Q: What does hybrid DFT (HSE06) give for Sr4GeSI2 (P2/m, monoclinic)?
A: The calculated smallest valence-to-conduction band gap at the same k-point is 0.648 eV.

Q: What does hybrid DFT (HSE06) give for KZrPO5 (C2/c)?
A: The calculated smallest valence-to-conduction band gap at the same k-point is 5.634 eV.